Calculations on trigonal BaPb2 (space group P-3m1, trigonal) with hybrid DFT (HSE06) yield an energy of formation of -0.6 eV per atom.

With rSCAN, we obtain for tetragonal Sc2Ru (space group P4/mmm, tetragonal) (remark: doubtful: it includes the strain energy of another functional's geometry) an energy of formation of -0.4 eV per atom.

With rVV10, we obtain for Hf6FeSe2 (space group P-62m) an energy of formation of -0.5 eV per atom.

Calculations on tetragonal TlRbLi2Te2 (space group P4mm, tetragonal) with DFT (r2SCAN) (remark: doubtful: it includes the strain energy of another functional's geometry) yield an energy of formation of -1.0 eV per atom.

With DFT (PBEsol), we obtain for trigonal Ni4CuAu (space group P-3m1, trigonal) ((1+1) SL) an energy of formation of 0.2 eV per atom.

Calculations on tetragonal zinc thiogallate (space group P-42m, tetragonal) with DFT (PBEsol) yield an energy of formation of -0.7 eV per atom.

Calculations on rhombohedral BaNi2Ga (space group R-3m, rhombohedral) with DFT (PBEsol) yield an energy of formation of -0.3 eV per atom.

Calculations on orthorhombic TaTiMn4B2 (space group Amm2, orthorhombic) ((1+1) SL) with MACE-MPA-0 (machine-learned potential) yield an energy of formation of -0.5 eV per atom.